With r²SCAN+rVV10, we obtain for a Cl atom (bonded to Mo) of intact adsorbed MoO2Cl2 on hydroxylated anatase TiO2(001), with 4.7 terminal OH per nm² (coverage 0.78 per nm²) (remark: the real surface's full reconstruction is left out) a bond distance R(Cl–Mo) of 2.26 angstrom and a Δz above the uppermost heavy atom of the adsorbate-free surface of 2.9 angstrom. With r²SCAN+rVV10, we obtain for a Cl atom (in ClMoO2; bonded to Mo) of the adsorbed product of the step MoO2Cl2 → MoO2Cl* + Cl* on clean InAs(110) (coverage 0.64 × 10¹⁴ cm⁻²) (remark: the product may have lower forms) a bond distance R(Cl–Mo) of 2.24 angstrom and a Δz above the uppermost heavy atom of the adsorbate-free surface of 3.2 angstrom.